Calculated properties

Task: estimate the r²SCAN result for the Co$_{5}$Pt$_{2}$ (100) surface (space group C2/m, #12) (8.0 Å film).
Answer: surface formation energy 2.37 J/m2

Task: estimate the r²SCAN result for the TaSn$_{2}$ (0001) surface (space group P6$_{4}$22, #181) (7.4 Å film).
Answer: work function Φ 4.25 eV

Task: estimate the r²SCAN+SOC result for the SrAuBi$_{2}$ (100) surface (space group P4/nmm, #129) (4.7 Å film).
Answer: N(E) within ~0.2 eV of E$_{F}$ 0.501 states/eV per atom

Q: What does HSE give for La$_{2}$LuNbO$_{7}$ (space group Ama2, #40)?
A: The ΔE$_{f}$ is -3.49 eV/atom.

Q: What does GGA-PBEsol give for Sr$_{3}$Pd$_{4}$Sn$_{7}$ (space group P$\bar{1}$, #2)?
A: The N(E) within ~0.4 eV of E$_{F}$ is 0.450 states/eV per atom.

Q: What does sX-LDA give for Te-site Se in cinnabar CdTe (space group P3$_{1}$21, #152) (1 in 12)?
A: The calculated width of the largest electronic gap close to E$_{F}$ is 0.706 eV and the calculated E$_{LUMO}$ − E$_{HOMO}$ is 0.706 eV.
Experimentally, undoped CdTe (zincblende, F-43m) has a band gap of 1.49 eV (298 K, direct).

Q: What does HSE give for Pt$_{11}$In$_{5}$ (space group P2/m, #10)?
A: The N(E) within ~0.4 eV of E$_{F}$ is 0.348 states/eV per atom.

Task: estimate the MACE-MPA-0 (machine-learned potential) result for a neutral V vacancy in V3CoGaSe8 (space group R3m) (26-atom cell, from the pure elements).
Answer: E$_{form}$ 2.83 eV